monoclinic Pb<sub>3</sub>TiO<sub>5</sub> (P2<sub>1</sub>) was studied in DFT (r2SCAN), where its bulk modulus K equals 25 GPa.
Within DFT (r2SCAN), orthorhombic La<sub>2</sub>Cu<sub>2</sub>Sn<sub>3</sub> (Cmcm) is found to have a bulk modulus K of 73 GPa.
Within DFT (r2SCAN), tetragonal Sc<sub>3</sub>HfZn<sub>4</sub> (P4/mmm) is found to have a bulk modulus K of 92 GPa.
Within DFT (r2SCAN), HfPd9Bi2 (P4/mmm) is found to have a bulk modulus K of 150 GPa.
Within DFT (r2SCAN), TiMoSb4 (Cm) is found to have a bulk modulus K of 96 GPa.
rhombohedral LaNi<sub>2</sub>Ge (R-3m) was studied in DFT (r2SCAN), where its bulk modulus K equals 102 GPa.
tetragonal BaCu<sub>2</sub>Al<sub>9</sub> (I4<sub>1</sub>/amd) was studied in DFT (r2SCAN), where its bulk modulus K equals 77 GPa.
monoclinic Sc<sub>4</sub>Bi<sub>2</sub>PSe (P2/m) was studied in DFT (r2SCAN), where its bulk modulus K equals 77 GPa.
cubic HfVZn<sub>4</sub> (F-43m) was studied in DFT (r2SCAN), where its bulk modulus K equals 121 GPa.
Sc4As3Se (Cmmm) was studied in DFT (r2SCAN), where its bulk modulus K equals 92 GPa.
LiNd2OsO6 (P21/c) was studied in DFT (r2SCAN), where its bulk modulus K equals 123 GPa.
monoclinic BaSn<sub>3</sub>S<sub>4</sub> (Pm) was studied in r2SCAN+rVV10, where its bulk modulus K equals 40 GPa.
HfZrInC (P-6m2) was studied in DFT (r2SCAN), where its bulk modulus K equals 133 GPa.
trigonal Rh<sub>2</sub>Au<sub>3</sub>Zn<sub>4</sub> (P-3m1) was studied in DFT (r2SCAN), where its bulk modulus K equals 160 GPa.
Within DFT (r2SCAN), cubic Cr<sub>6</sub>RuSi (Pm-3) is found to have a bulk modulus K of 121 GPa.
Within DFT (r2SCAN), kagome FeSn (P6/mmm) is found to have a bulk modulus K of 95 GPa.